Calculations on Ba3InS4Cl (space group I4/mcm) with r²SCAN+rVV10 yield an E_form of -2.14 eV atom⁻¹.